Simulation summary

1. Ge(111), with one H on each top Ge atom, etch step (*Ge)SiH2F + HCl(g) → *GeH + SiH2ClF(g) (HCl breaking the last Si-Ge back bond), 1.25 nm² cell: r²SCAN+rVV10 change in outward dipole moment per cell from the initial surface to the transition state -0.20 e Å, net charge on the reacting Ge atom at the transition state from Hirshfeld population analysis 0.05 e, net charge on the reacting Si atom at the transition state from Hirshfeld population analysis 0.35 e, net charge on the reacting Cl atom at the transition state from Hirshfeld population analysis -0.18 e, net charge on the reacting H atom at the transition state from Hirshfeld population analysis -0.02 e, change in perpendicular dipole moment per cell from the starting surface to the end of the step (positive towards the vacuum, any evolved gas removed) 0.07 e Å
2. hydroxylated monoclinic HfO2(001), with 7.6 bridging OH per nm², reaction O-H* + O-Si(SiCl3)Cl2* → (O)2Si(SiCl3)Cl* + HCl (later ligand exchange; following O-H* + Si2Cl6 → O-Si(SiCl3)Cl2* + HCl; the grafted Si is bonded to two O and one OH of the surface; SiCl3 = trichlorosilyl), 1.06 nm² cell: r²SCAN+rVV10 net change over the step in the simulation cell's out-of-plane dipole (positive outwards, initial surface to final surface, any gas-phase product removed) 0.27 e Å
3. H-terminated Si0.5Ge0.5(100)-(2×1) with one H per dimer atom, etch step (*Si)GeF3 + HF(g) + H2O(g) → *SiH + GeF4(g) + H2O(g) (HF breaking the last Ge-Si back bond, with H2O as the proton's relay; once the site has reacted with 2 HF), at the Ge that starts bonded to F at 1.73, F at 1.75, F at 1.75 and Si at 2.39 Å, whose 2.39 Å bond breaks, 1.22 nm² cell: r²SCAN+rVV10 (remark: one random arrangement of the alloy) change in outward dipole moment per cell from the initial surface to the transition state 0.25 e Å, net charge on the reacting Si atom at the transition state from Hirshfeld population analysis 0.01 e, net charge on the reacting Ge atom at the transition state from Hirshfeld population analysis 0.51 e, net charge on the reacting F atom at the transition state from Hirshfeld population analysis -0.20 e, net charge on the reacting O atom at the transition state from Hirshfeld population analysis -0.13 e
4. clean AlAs(001)-c(4×4)β surface, reaction GaCl(g) → GaCl* (adsorption of a growth species), 1.28 nm² cell: r²SCAN+rVV10 (remark: a bond of the slab itself opens) change in the cell's outward dipole (with the molecule adsorbed, from the slab before adsorption) -0.32 e Å
5. H-Si(110) surface with each top Si atom singly terminated, etch step (*Si)(*SiH)2SiH + I(g) → (*Si)(*SiH)2Si• + HI(g) (I• taking H), 1.25 nm² cell: r²SCAN+rVV10 change in perpendicular dipole moment per cell from the starting surface to the end of the step (positive towards the vacuum, any evolved gas removed) -0.01 e Å
6. otherwise H-covered diamond(110), reaction NH2* → NH* + H* (decomposition of an adsorbed fragment; the group's H moves to a surface C atom that is bonded to its site) at two bonded surface atoms (C-NH2 and bare C), 1.07 nm² cell: r²SCAN+rVV10 change in outward dipole moment per cell from the initial surface to the transition state -0.14 e Å, Δμ⊥ of the cell (outward), products adsorbed relative to the surface before the step -0.12 e Å
7. alpha-Al2O3(0001) bearing 5.1 terminal OH/nm² and 5.1 bridging OH/nm², etch step *Al + *OH + HCl(g) + H2O(g) → *Al-Cl + H2O(g) + H2O(g) (HCl turning OH into H2O, with H2O as the proton's relay), 1.37 nm² cell: r²SCAN+rVV10 (remark: the saddle covers only a later part of the step) change in outward dipole moment per cell from the initial surface to the transition state 0.10 e Å
8. (0001) face of β-Si3N4 bearing 6.0 NH2 and 6.0 NH per 100 Å², reaction Ta-N-H* + AlCl3 → Ta-N-AlCl2* + HCl (next cycle's ligand exchange; following N-H* + TaCl5 → N-TaCl4* + HCl and then N-TaCl4* + NH3 → N-TaCl3(NH2)* + HCl and then N-TaCl3(NH2)* + NH3 → N-TaCl2(NH2)2* + HCl and then N-TaCl2(NH2)2* + NH3 → N-TaCl(NH2)3* + HCl and then N-TaCl(NH2)3* + NH3 → N-Ta(NH2)4* + HCl; the grafted Ta is bonded to one NH of the surface), 1.50 nm² cell: r²SCAN+rVV10 net change over the step in the simulation cell's out-of-plane dipole (positive outwards, initial surface to final surface, any gas-phase product removed) -0.47 e Å
9. (NH2 + H)/GaN(10-10) (1 NH2 per top Ga site, 1 H per top N site), etch step *Ga + *NH2 + HI(g) → *Ga-I + NH3(g) (HI turning NH2 into NH3), 0.99 nm² cell: r²SCAN+rVV10 change in perpendicular dipole moment per cell from the starting surface to the end of the step (positive towards the vacuum, any evolved gas removed) -0.24 e Å
10. Al-adatom (2 × 2) structure of the clean AlN(0001) surface, reaction PH3(g) → PH2* + H* (dissociative adsorption; PH2 goes to the Al rest atom and H to the Al adatom) at an adatom and the nearest rest atom (bare Al and bare Al), 1.00 nm² cell: r²SCAN+rVV10 change in outward dipole moment per cell from the initial surface to the transition state 0.11 e Å, Hirshfeld charge Q_Hirsh (reacting P, TS) 0.03 e, Hirshfeld charge Q_Hirsh (reacting H, TS) -0.05 e
11. α-cristobalite SiO2(101) with 4.9 single silanols per nm², reaction O-Si(SiCl3)Cl2* + Me2NNH2 → O-Si(SiCl3)Cl(NHNMe2)* + HCl (co-reactant's ligand exchange; following O-H* + Si2Cl6 → O-Si(SiCl3)Cl2* + HCl; the grafted Si is bonded to one O of the surface; SiCl3 = trichlorosilyl), 1.63 nm² cell: r²SCAN+rVV10 net change over the step in the simulation cell's out-of-plane dipole (positive outwards, initial surface to final surface, any gas-phase product removed) 0.20 e Å
12. bare ZrO2(-111) in the monoclinic phase, reaction Zr(NMe2)4 → Zr(NMe2)3* + NMe2* (dissociative adsorption), 1.33 nm² cell: r²SCAN+rVV10 (remark: other bonds change too) Δμ⊥ of the cell (outward), products adsorbed relative to the surface before the step 0.39 e Å